CoPtSi4 [R-3m] / r2SCAN+rVV10 / mean atomic volume: 14.0 Å^3/atom